- otherwise H-terminated Si(110), band of the wag of H bonded to two Si (one mode per cell) at the reacting site after the step Si2H5* → SiH* + SiH4(g) (at two bonded surface atoms (Si-Si2H5 and Si-H)), in-plane cell area of 1.3 nm²: PBEsol (remark: not checked against measurements; the product may have lower forms; rough, from few k-points) infrared intensity per cell, sum of the two in-plane polarizations 710 km/mol